## zinc-blende InP (F$\bar{4}$3m), substitutional Bi on the In site, Δμ$_{i}$ = 0 for all elements, relative to the elemental phases
r2SCAN+rVV10 with HSE06 band edges results
remark: not checked against measurements
defect formation energy with E$_{F}$ halfway between the VBM and CBM: 2.06 eV
thermodynamically stable charge state at E$_{F}$ = E$_{VBM}$ + E$_{g}$/2: 1 e

## Mg$_{2}$Ir$_{5}$AlB$_{2}$ (P4/mbm), r2SCAN-relaxed structure
PBEsol + Boltzmann transport with a constant relaxation time results
remark: the same calculation in r2SCAN missed its lab check on Hall coefficients for a constant mean free path; a component's sign depends on the scattering that is assumed; so anisotropic that a polycrystal's value can lie far from the mean
normal Hall coefficient at 295 K (low field along a, negative for n-type conduction): 1.96 ×10⁻¹⁰ m³/C
low-field ordinary Hall coefficient R$_{H}$ at 295 K for B ∥ c: 0.007 ×10⁻¹⁰ m³/C
ordinary ⟨R$_{H}$⟩ (295 K, B → 0, orientation average): 1.31 ×10⁻¹⁰ m³/C

## neutral loss of CO on electron ionization of gaseous NbCl$_{5}$(CO) (products: NbCl$_{5}$⁺ + CO + 2 e⁻)
B2GP-PLYP-D3(BJ)//ωB97X-D3(BJ) results
remark: not checked against measurements
thermochemical threshold E$_{th}$(0 K): 10.53 eV

## α-cristobalite SiO2(101) with 4.9 single silanols per nm², reaction O-Si(nPr)Cl2* + H2O → O-SiCl2(OH)* + C3H8 (co-reactant's ligand exchange; following O-H* + Si(nPr)Cl3 → O-Si(nPr)Cl2* + HCl; the grafted Si is bonded to one O of the surface), 1.63 nm² cell
HSE06-D3(BJ)//r2SCAN+rVV10 results
remark: not checked against measurements
adsorption energy before reaction (negative if bound): -0.73 eV
reaction energy with both reactants and products at infinite separation: -0.85 eV
E(separated products, best site found) − E(separated reactants): -1.04 eV
E$_{rxn}$ with the gaseous product still adsorbed, relative to the separated reactants: -1.13 eV
energy required to desorb the gaseous product: 0.28 eV

## clean amorphous InGaZnO$_{4}$ surface, N atom (bonded to 2 C and Ta; one of 3 alike) of intact adsorbed Ta(NMe2)5, at a coverage of 0.86/nm²
HSE06 ΔSCF on r2SCAN+rVV10 geometries results
remark: not checked against measurements; one small patch, and a learned potential made the glass; partly dissociated, with a bond stretched by over 18%; at best metastable, as a reacted form is lower; a bond of the surface opens
core-level N 1s binding-energy shift (relative to N bonded to 2 C and Ta in gaseous Ta(NMe2)5, 1.45, 1.45 and 2.04 Å from its heavy neighbours): 0.68 eV

## P at the bcc Mo Σ9 (221)[1$\bar{1}$0] symmetric tilt GB, areal solute density 1/0.89 nm⁻²
RPBE results
remark: the same calculation in r2SCAN missed its lab check
segregation energy at the preferred site with respect to the substitutional position in bulk Mo (negative = exothermic): -2.05 eV

## gas-phase ion-pair formation e⁻ + Ru(allyl) → Ru⁺ + allyl⁻ + e⁻
r2SCAN-D4//ωB97X-D3(BJ) results
remark: not checked against measurements; an atom's spin-orbit lowering may be too small
thermochemical threshold E$_{th}$(0 K): 9.83 eV

## amorphous mixed oxide of indium, gallium and zinc in the atomic proportions 2:1:1, O atom (bonded to 2 In and 1 Ga; 2.55 Å from the defect) at interstitial H (charge -1; as H on metal; nearest metals Zn at 1.7 Å, In at 2.0 Å, Ga at 2.7 Å, In at 3.2 Å and In at 3.3 Å)
HSE06 on r2SCAN geometries results
remark: such values missed their lab check; a learned potential made the glass; usually not the lowest form at this charge
NQCC C_Q for ¹⁷O: 5.78 MHz

## baddeleyite (ZrO$_{2}$), substitutional Te on the O site, O site in a shell of 3 Zr, mean radius 2.09 Å, charge states 0 and -1 with net moments of 0 μB and 1 μB respectively
HSE06 results
remark: the host also self-traps holes; such energies were too low in their lab check
vertical emission energy for radiative hole capture at charge state -1: 4.07 eV

## HfO$_{2}$ with an amorphous structure, reaction Hf-O + HBr → Hf-Br + H-O of one molecule with one Hf-O bond, for one 2.12 Å Hf–O linkage taken as typical, its attacked Hf having 6 bonds to O and its outgoing O bridging 4 Hf at 89°, 102° and 137° to the linkage
r2SCAN+rVV10 results
remark: this method missed its lab check on reaction energies; a learned potential made the glass; other bonds change too; the search is unsure in glasses with a metal; the molecule falls apart with no barrier
free energy change of the reaction at 25 °C with every gaseous species at 1 bar: 3.17 eV
free energy change of the reaction at 400 °C with every gaseous species at 1 bar: 3.80 eV
free energy change of the reaction at 900 °C with every gaseous species at 1 bar: 4.62 eV

## an isolated pair of neutral N and V atoms, lowest electronic state found, the interaction energy over the bare nuclei's repulsion
scalar-relativistic r2SCAN results
remark: not checked against measurements; r2SCAN's free V atom has a configuration that isn't the lowest in CCSD(T)
screening function Φ(R = 1.3 Å): -0.00146
screening function Φ(R = 1.4 Å): -0.00254

## α-Al$_{2}$O$_{3}$, complex of substitutional C on the Al site and H at an interstitial site, charge +1, spin 1/2, about C1 symmetry, nucleus: O with 4 Al at 1.84 to 1.97 Å, 2.55 Å from the atom with the most spin
HSE06 results
remark: this charge is never the stable one
net p-electron spin within the atom's projector augmented-wave sphere: 0.012 electrons